Calculated properties

When a (110)-oriented surface of rock-salt silver chloride (space group Fm-3m) (15.4 Å thin film) is calculated with r2SCAN meta-GGA, the surface energy is 0.40 J/m2. When a (010)-oriented surface of NbMo2 (space group Fmmm) (6.8 Å thin film) is calculated with SevenNet-0 (machine-learned potential), the surface energy is 2.55 J/m2. When a (110)-oriented surface of zinc-blende hafnium carbide (7.1 Å thin film) is calculated with GGA-PBE, the surface energy is 1.96 J/m2. Experimentally, HfC (phase not stated) has a mean surface energy of 2.13 J/m² (1723 K, multiphase equilibrium). We ran GGA-PBE on the (11-20) surface of HfTiN2 (space group P-6m2) (4.5 Å film) (remark: doubtful: it includes the strain energy of another functional's geometry) and found that its surface energy is 2.67 J/m2.